{"compound": "CCHCHC on the (100) surface of rhodium", "method": "optB88-vdW//rev-vdW-DF2", "remark": "the same calculation in rev-vdW-DF2 missed its lab check", "formation energy with CH₄(g) and H₂(g) as reference states [eV]": 3.71}
{"compound": "CH2CCHC adsorbed on Ir(111) precovered with 3.9 N per nm²", "system": "1.03 nm² cell", "method": "RPBE//rev-vdW-DF2", "remark": "the same calculation in rev-vdW-DF2 missed its lab check on clean surfaces", "formation energy with CH₄(g) and H₂(g) as reference states [eV]": 5.91, "adsorption energy relative to that on the clean surface (positive = destabilized) [eV]": 0.86}
{"compound": "Al(N(CH3)2)3I adsorbed on Al/Cu-terminated η2-CuAl(001) (axes b < c < a)", "method": "optB88-vdW//rev-vdW-DF2", "remark": "the same calculation in rev-vdW-DF2 missed its lab check", "E_form (ref. Al(s), CH₄(g), NH₃(g), HI(g), H₂(g)) [eV]": -0.48}